r2SCAN predicts that α-gallium mononitride(10-10) (8.3 Å film) (remark: doubtful: it includes the strain energy of another functional's geometry) has a surface energy γ of 2.02 J/m2.
AM05 gives the (100) surface of Y2AlSnGe2 (C2/m) (10.4 Å film) (remark: doubtful: it includes the strain energy of another functional's geometry) a surface energy γ of 1.23 J/m2.
PET-MAD-S 1.6 (machine-learned potential) predicts that Zr3NbC4(11-20) (R-3m) (8.2 Å film) has a surface energy γ of 3.44 J/m2.
MACE-MPA-0 (machine-learned potential) gives the (010) surface of Al4PAsSb2 (Cm) (6.2 Å film) a surface energy γ of 0.52 J/m2.
CHGNet 0.3.0 (machine-learned potential) gives the (010) surface of Cd3ZnS2Se2 (Cm) (10.4 Å film) a surface energy γ of 0.18 J/m2.
PET-OMAD-S (machine-learned potential) predicts that the (100) surface of PdAu3 (I4/mmm) (4.1 Å film) has a surface energy γ of 1.44 J/m2.
LDA predicts that CuZn(11-20) (R-3m) (7.8 Å film) has a surface energy γ of 1.62 J/m2.
optB86b-vdW gives the (11-20) surface of Pb5S4Te (R-3m) (4.3 Å film) (remark: doubtful: it includes the strain energy of another functional's geometry) a surface energy γ of 0.38 J/m2.
MACE-MPA-0 (machine-learned potential) predicts that TaNbC(11-20) (P3m1) (7.8 Å film) has a surface energy γ of 2.93 J/m2.
PET-MAD-S 1.6 (machine-learned potential) gives the (11-20) surface of CdMgTe2 (P3m1) (6.9 Å film) a surface energy γ of 0.33 J/m2.
revTPSS predicts that BiAlO3(0 0 1) (C2/m) (13.5 Å film) (remark: doubtful: it includes the strain energy of another functional's geometry) has a surface energy γ of 0.44 J/m2.
r2SCAN+D3(BJ)-ATM gives chalcopyrite cadmium germanium diarsenide(1 1 0) (I-42d) (12.6 Å film) a surface energy γ of 0.69 J/m2.